Calculated properties

GeSi3O8 (space group P312) by rigid-ion Morse (force field) -> ΔE vs. P3 order -0.058 meV atom⁻¹